We ran r2SCAN on a Ga2SSi(101) slab (I-42d) and found that its surface energy γ is 0.83 J/m^2.

When an eta-CCr3Nb3(311) slab (spin polarisation off) is calculated with r2SCAN, the surface energy γ is 3.21 J/m^2.

When an As4Ni4Ti3(011) slab (Immm) is calculated with r2SCAN, the surface energy γ is 1.16 J/m^2.

When a Co3Mn4(3-1-21) slab (R-3) is calculated with r2SCAN, the surface energy γ is 2.46 J/m^2.